Simulation summary

formula	space group	case	theory	result
TiIrPt2	P4/mmm	Ag atom occupying a Pt lattice site (AgPt), 1 out of 16	HSE06	average DOS within approximately ±0.4 eV of the Fermi level 0.379 states/eV per atom
Pt3Pd3Ge2Si	P-6	Ga atom occupying a Si lattice site (GaSi), 25% Ga substitution	PBEsol	average DOS within approximately ±0.4 eV of the Fermi level 0.251 states/eV per atom
δ-Pd2Al3	P-3m1	-	r²SCAN+D3(BJ)-ATM	average DOS within approximately ±0.4 eV of the Fermi level 0.220 states/eV per atom
Co2Ni3Cu2	I4mm	-	BEEF-vdW	average DOS within approximately ±0.4 eV of the Fermi level 0.976 states/eV per atom; spin polarization near the Fermi level -63.68 %; maximum site-projected spin moment 1.708 μB